At the PET-OMat-S (machine-learned potential) level, Pt2Mo-type VNi2 (110) (10.2 Å slab) shows a surface energy γ of 2.33 J/m^2.